DFT results

Calculations on the (Ge(Zr) + N(O)) complex in monoclinic zirconium oxide (charge 0, spin 1/2, on the O site with 3 Zr at a mean 2.09 Å, about C1 symmetry, nucleus: Zr with 6 O at 2.05 to 2.31 Å and 1 N at 2.25 Å, 2.25 Å from the atom with the most spin) with r2SCAN on HSE06 geometries (remark: this charge is never the stable one; the isotropic part is numerically unsure by about 3 MHz; the isotropic part lacks core polarization; in a test radical the isotropic part was over 25% off the all-electron value) yield a ⁹¹Zr Fermi contact term A_iso of 14.5 MHz.